InSiS3 (#1)
functional: r2SCAN+rVV10
formation energy: -0.71 eV per atom

Zr4AlC3 (#194)
functional: LDA
formation energy: -0.83 eV per atom

Mg6AgGa3 (#11)
functional: r2SCAN
formation energy: -0.12 eV per atom

Nb2PdIn (#225)
functional: r2SCAN
formation energy: 0.12 eV per atom

K2Mg2O3 (#14)
functional: r2SCAN
formation energy: -2.18 eV per atom

ZnMnF6 (#148)
functional: HSE06
formation energy: -2.47 eV per atom

CrSi23O48 (C2)
functional: r2SCAN
formation energy: -2.97 eV per atom

Mg2ZnTe3 (#9)
functional: SCAN
formation energy: -0.81 eV per atom

K2Cu2Te5 (#63)
functional: r2SCAN+rVV10
formation energy: -0.51 eV per atom

KCdI3 (#15)
functional: HSE06
formation energy: -1.09 eV per atom

Cu12Ga3Ge (#123)
functional: r2SCAN
formation energy: -0.06 eV per atom

Tl3TaSe4 (I-43m)
functional: r2SCAN
formation energy: -0.71 eV per atom